rev-vdW-DF2 predicts that the reaction N2H4* → 2 NH2* on Rh(111) precovered with 1.3 (Cp) per nm² (1.57 nm² cell) has a N-N distance in the transition state (breaking bond) of 1.97 Å, a magnitude of the transition state's imaginary frequency (rigid slab) of 279 cm-1, a net Bader charge on the adsorbate in the transition state of -0.09 e and a zero-point correction to the forward barrier of -0.11 eV.